First-principles data

orthorhombic sodium tetrachlorogallate in P2₁2₁2₁, no. 19, Cd substitutional on Na, on 1 of 4 sublattice sites by HSE06 (remark: doubtful: it includes the strain energy of another functional's geometry) → substitution energy 3.39 eV